DFT results

With PBE+D3(BJ), we obtain for Ti<sub>2</sub>SiTe<sub>6</sub> [C2/m] (+2% (001) biaxial strain) a mean atomic volume of 26 A^3/atom.